First-principles data

r2SCAN predicts that an ordered alloy with In on 1 of 16 Cu sites in Cu in Fm-3m (neutral Cu15In cell of symmetry Im-3m, in tension along [110], other stresses relaxed) has a length of the most stretched Cu–Cu bond at 0% tensile strain of 2.507 Å, a length of the most stretched Cu–Cu bond at 1% tensile strain of 2.539 Å, a length of the most stretched Cu–Cu bond at 2.5% tensile strain of 2.586 Å, a length of the most stretched Cu–Cu bond at 5% tensile strain of 2.670 Å, a length of the most stretched Cu–Cu bond at 6.2% tensile strain of 2.713 Å and a length of the most stretched Cu–Cu bond at 7.5% tensile strain of 2.759 Å.
optB86b-vdW on r2SCAN geometries predicts that vacancy-mediated niobium diffusion in osmium (Os) in P63/mmc, no. 194 (replacing osmium, with an osmium-site vacancy as its partner) (remark: not checked against measurements) has a migration energy in the (001) plane of 3.06 eV, an upper bound on the 3D migration barrier of 3.17 eV, an E_saddle,max (solute hops) − E_min (solute–vacancy pair) of 2.04 eV and an impurity–vacancy binding energy (positive if attractive) of 0.14 eV.
RPBE on r2SCAN geometries predicts that one impact of a neutral 25 eV Ar atom on bare amorphous Al2O3 (incident along the normal, aimed at a point 0.1 Å from the middle of the widest gap between the top atoms, on a line that passes 0.60 Å from O 1.6 Å below the top and 1.78 Å from Al 1.7 Å below the top, slab at 0 K) (remark: not checked against measurements; one trajectory, not a mean; a learned potential made the glass; too near zero to tell its sign) has a post-impact energy of the relaxed slab and all species leaving it, kinetic energy excluded, with respect to the original slab and the isolated projectile of 0.51 eV.
HSE06-D3(BJ)//r2SCAN+rVV10 gives a neutral Sb atom on N's site in 2×2 Al-adatom reconstruction of clean AlN(0001) (computational cell spanning 1.00 nm^2) (remark: includes a rearrangement of the surface; its k-points omit Γ, so the gap may be too wide) a calculated slab band gap including surface states, with Sb in the sixth atomic layer of 1.84 eV, a highest occupied level of the slab (with Sb in the sixth atomic layer, relative to vacuum) of -4.60 eV and a lowest unoccupied level of the slab (with Sb in the sixth atomic layer, relative to vacuum) of -2.76 eV.
r2SCAN+rVV10 predicts that Hf0.5Zr0.5O2 (polar orthorhombic Pca2₁) doped with Ba on 6.25% of the cation sublattice and charge-balanced by vacancies on 3.12% of O sites ((111)-oriented film at +2% epitaxial strain, biaxial, one Hf15Zr15Ba2O62 special quasirandom structure, uniform switching through the t-phase) (remark: not checked against measurements; the polar phase is strongly distorted; the tetragonal structure is distorted; the reversed state isn't stable) has a barrier height to the tetragonal (t) phase of 21.9 meV per formula unit.
PBEsol on rescaled r2SCAN geometries predicts that a freestanding NW (wire axis ∥ [110], D = 0.48 nm) of osmium monosilicide (OsSi) in Pm-3m, no. 221 (6 atoms/cell, cell formula Os3Si3, 300 K, I ∥ wire axis) (remark: not checked against measurements; partly reconstructed from the ideal cut) has a ballistic quantum conductance at ΔE_F = -0.2 eV of 1.26 G₀, a ballistic quantum conductance at ΔE_F = -0.1 eV of 2.04 G₀, a ballistic quantum conductance at ΔE_F = +0.1 eV of 1.29 G₀ and a ballistic quantum conductance at ΔE_F = +0.2 eV of 2.84 G₀.
r2SCAN+rVV10 predicts that cubic rocksalt (B1) Al0.67Sc0.33N with calcium and silicon substituting 2.08% and 2.08% of the cations, respectively (zero pressure, one Al30Sc16SiCaN48 SQS) (remark: not checked against measurements) has an a of 4.228 Å.
r2SCAN+rVV10 predicts that the reaction Ti* + CH3SH(g) → Ti(SCH3)* + H* (on O) at a top Ti atom (originally bonded to 5 O) on clean rutile TiO2(110) surface (in-plane supercell area: 1.15 nm2) (remark: not checked against measurements; sensitive to the slab's thickness) has a reaction energy of the ligand's uptake of -1.22 eV.
PBEsol on r2SCAN geometries predicts that vacancy-mediated magnesium diffusion in titanium monosilicide (TiSi) in Pnma, no. 62 (on the Si site, paired with a V_Si, axes b < c < a, rich limits from the pure elements or spontaneous vacancy formation, competing phases ignored) (remark: the same calculation in r2SCAN missed its lab check; an upper bound; diffusion in real samples may be far faster) has an activation energy of diffusion with equilibrium vacancies, Ti-rich of 4.13 eV and an activation energy of diffusion with equilibrium vacancies, Si-rich of 5.84 eV.
RPBE//r2SCAN+rVV10 gives the etch step (*Si)2(*SiF)SiF + Cl2(g) → (*Si)2SiClF + *SiClF (Cl2 breaking the Si-Si dimer bond) on Si(100)-(2×1), with one F on each dimer atom (1.18 nm² cell) (remark: r2SCAN+rVV10 missed its lab check on barriers; a lower path may exist; for an etchant aimed at that atom, though a free one may go elsewhere; the molecule's second half may instead land elsewhere or escape) an E_a (reverse) of 3.22 eV.
r2SCAN predicts that an O atom (bonded to 3 Ga; to 1 In and 3 Ga without the defect; 3.03 Å from the defect) at an O vacancy (charge 0; the missing O was bonded to 3 In and 1 Ga; nearest metals Ga at 1.6 Å, In at 1.8 Å, In at 2.6 Å, In at 2.7 Å and Ga at 3.2 Å) in amorphous InGaZnO_x (In/Ga/Zn molar ratio 1/4/1) (remark: not checked against measurements; a learned potential made the glass; with the core hole its sign may differ) has an initial-state chemical shift of the O 1s binding energy from its mean in the defect-free film of 0.33 eV and a defect-induced initial-state shift in the O 1s binding energy of the same atom of -0.11 eV.
ωB97M-V/SMD//B3LYP-D4 gives the aqueous cleavage of the Si-As bond of SiH2(OH)-AsH2 (a cluster model of arsenic-doped silicon) by water (helped by NH3) (microsolvated by 3 extra waters, 1 mol/L etchant, associative route) (remark: this method missed its lab check) a free energy of activation ΔG_act (25 °C, max. rise from reactants or any prior minimum) of 52.9 kJ/mol, a decadic logarithm of the Eyring–Polanyi rate per bond in s⁻¹ at 25 °C with etchant at 1 mol dm⁻³ of 3.5 and a decimal logarithm of the second-order Eyring rate coefficient per bond in dm³ mol⁻¹ s⁻¹ at 25 °C and infinite dilution of 3.5.
PBEsol on r2SCAN geometries gives solute Ir atoms in rhodium aluminide (RhAl) in Pm-3m, no. 221 (chemical potentials bounded by the elemental phases or spontaneous vacancy formation, competing compounds not considered) (remark: the same calculation in r2SCAN missed its lab check) an equilibrium activation energy Q for diffusion via Rh vacancies in the Rh-rich limit, measured from its lowest-energy site of 6.11 eV and an activation energy for Rh-vacancy-mediated diffusion at equilibrium under Al-rich conditions, referenced to the most stable site of 4.17 eV.
ωB97M-V/SMD//B3LYP-D4 with no outer waters predicts that the aqueous conversion of [Cu(C9H6NO)(H2O)4]⁺ (octahedral, doublet, ligand bound by 1 phenolic O and 1 ring N) to [Cu(C9H6NO)(H2O)2]⁺ (square planar, doublet, ligand bound by 1 phenolic O and 1 ring N) (balanced by liquid water; ligand, in any protonation state: 8-hydroxyquinolinate) (remark: not checked against measurements) has a standard ΔG at 25 °C of 5.8 kJ/mol.
r2SCAN predicts that gallium at the titanium position (Ga_Ti) in Ti2AlC (titanium aluminum carbide) in P63/mmc, no. 194 (remark: not checked against measurements) has a defect formation energy of dissolved Ga, chemical potentials fixed by bulk Ga and bulk Ti of 3.05 eV.
ωB97M-V/SMD//B3LYP-D4 predicts that the aqueous cleavage of the Si-O bond of Si(OH)2F-OSiH3 (a cluster model of SiO2) by water (no further explicit waters, etchant at 1 mol/L, associative path) (remark: this method missed its lab check) has a free energy of activation ΔG_act (25 °C, max. rise from reactants or any prior minimum) of 125.7 kJ/mol and a log10(k_Eyring/s⁻¹) per bond at 25 °C in pure water of -9.2.
r2SCAN gives an O atom (bonded to 3 Ga; 2.43 Å from the defect) (the higher in shift of 2 such) at an O vacancy (charge +2; the missing O was bonded to 1 In and 2 Ga; nearest metals Ga at 2.2 Å, Ga at 2.4 Å, Ga at 2.8 Å, Ga at 2.8 Å and In at 2.9 Å) in amorphous In-Ga mixed oxide with a molar In-to-Ga ratio of 1:5 (remark: not checked against measurements; a learned potential made the glass; without the cell's charged background, about 0.2 eV higher per unit of positive charge; with the core hole its sign may differ) an initial-state chemical shift of the O 1s binding energy from its mean in the defect-free film of 0.21 eV and a defect-induced initial-state shift in the O 1s binding energy of the same atom of 0.62 eV.
LAK on r2SCAN geometries gives an In atom (with a share of the trapped electrons; neighbours O at 2.20, 2.21, 2.23 and 2.34 Å; nearest metal Ga at 2.82 Å; 4.95 Å from the defect) at an O vacancy holding one H (charge -1; as H on metal; the missing O was bonded to 2 In, 1 Ga and 1 Zn; nearest metals Zn at 2.0 Å, In at 2.2 Å, In at 2.3 Å, Ga at 2.5 Å and Ga at 3.3 Å) in amorphous InGaZnO_x (In/Ga/Zn molar ratio 4/1/1) (remark: such values missed their lab check, which had only other elements; a learned potential made the glass; it may ionize in a larger cell; metals trap two of the electrons, and in HSE06 such forms are almost never as stable as charge +1) a ¹¹⁵In NMR quadrupolar coupling parameter C_Q of 181 MHz and an asymmetry parameter of the nuclear quadrupole interaction of 0.72.
rev-vdW-DF2 with HSE06 band edges gives arsenic at an interstitial site (As_i) in Zn4SeS3 in P-43m, no. 215 (ordered alloy, chemical potentials referenced to the elemental phases) (remark: a lower state may be missing; not checked against measurements) a defect formation energy at mid-gap of 3.71 eV and a thermodynamically stable charge state at E_F = E_VBM + E_g/2 of 0.00 e.
ωB97X-D3(BJ) predicts that the gas-phase ligand exchange via proton transfer PtF6 + HN(CH3)2 → Pt(N(CH3)2)F5 + HF has a length of the reacting Pt–F bond in the first reactant of 1.82 Å, a Mayer bond order (MBO) of the reactive Pt–F bond in the first reactant of 0.93, a q_Hirshfeld(Pt) in the first reactant of 1.05 e, a separation between the H and N atoms of the second reactant's reacting bond of 1.01 Å and a Mayer bond order of the reacting H-N bond in the second reactant of 0.98.
HSE06 on r2SCAN geometries gives an O atom (bonded to 4 Zn; 3.16 Å from the defect) at interstitial H (charge -1; as H on metal; nearest metals Zn at 1.6 Å, Zn at 1.7 Å, Zn at 2.4 Å, Zn at 2.4 Å and Zn at 3.0 Å) in amorphous Ga-Zn mixed oxide with a molar Ga-to-Zn ratio of 1:5 (remark: such values missed their lab check; a learned potential made the glass; usually not the lowest form at this charge) a ¹⁷O quadrupole coupling C_Q (eQV_zz/h) of 2.77 MHz.
r2SCAN on HSE06 geometries gives the germanium-carbon pair (Ge_Al–C_N) in wurtzite aluminium nitride (charge -1, spin 1/2, about Cs symmetry, nucleus: C with 1 Ge at 1.91 Å and 3 Al at 1.93 to 1.95 Å, part of the defect, 1.91 Å from the atom with the most spin) (remark: this charge is never the stable one; rough, as it's sensitive to the k-mesh; in a test radical the isotropic part was over 25% off the all-electron value) a ¹³C Fermi contact term a of 2.00 MHz and an anisotropic ¹³C HFC A_aniso (A∥ = A_iso + 2A_aniso) of 0.74 MHz.
r2SCAN gives magnesium at the gallium position (Mg_Ga) in α-gallia in R-3c, no. 167 (charge state +1) a separation between magnesium and its 4th closest neighboring oxygen atom of 1.99 Å, a bond-stretching force constant k between Mg and its 4th closest O atom of 5.2 eV/Å², a separation between magnesium and its 5th closest neighboring oxygen atom of 2.11 Å, a bond-stretching force constant k between Mg and its 5th closest O atom of 2.2 eV/Å², a separation between magnesium and its 6th closest neighboring oxygen atom of 2.20 Å and a bond-stretching force constant k between Mg and its 6th closest O atom of 0.1 eV/Å².
PBEsol ΔSCF on r2SCAN geometries gives the tantalum-lanthanum pair (Ta_Hf–La_Hf) in monoclinic hafnium dioxide (charge 0, atom: O with 1 Ta at 1.93 Å, 1 Hf at 2.11 Å and 1 La at 2.44 Å, 1.9 Å from the defect) (remark: such values missed their lab check) an O 1s binding energy shift with respect to the corresponding site in the pristine bulk of 0.07 eV and an O 1s core-level binding energy shift relative to the average over O sites in the perfect crystal of -0.16 eV.